1T-platinum diselenide, -4.5% (0001) biaxial strain, out-of-plane dimension fixed / LDA / computed band gap 0.0 eV [measured: PtSe2 (1T, P-3m1): band gap 0.62 eV (film, bilayer, scanning tunneling spectroscopy)]
LaPb<sub>2</sub>TaO<sub>6</sub> (lanthanum lead tantalum oxide) (space group P4/mmm) / GGA-PBE / mean atomic volume 17 Å3/atom
InGaAlN<sub>3</sub> (indium gallium aluminum nitride) (space group Cm) / PET-OMAD-S (machine-learned potential) (remark: without LO-TO splitting) / highest optical phonon frequency at Γ 730 1/cm
hcp Cu (space group P63/mmc) / GGA-PBE / D<sub>calc</sub> 8.787 g cm⁻³ / average nearest-neighbor distance 2.570 Å / a 2.571 Å / lattice parameter c 4.195 Å / mean distance d<sub>avg</sub> of the 12 nearest atoms from the Cu site 2.570 Å [measured: Cu (fcc, Fm-3m): density 8.933 g/cm³ (293 K, X-ray)]
AlGaO3 (space group R3c), +3.6% biaxial strain in the (0001) plane / r²SCAN / total (electronic + ionic) dielectric constant 14
thiospinel CuIr<sub>2</sub>S<sub>4</sub>, (001) in-plane biaxial strain of -4.5% / GGA-PBE (remark: doubtful) / density of states within about 0.4 eV of the Fermi energy 0.485 states/eV per atom
Mg3STe2 (space group P3m1) / GGA-PBEsol / K<sub>0</sub> 41 GPa
ScGe<sub>2</sub>SbSe<sub>5</sub> (space group P3m1) / rVV10 / computed band gap 0.6 eV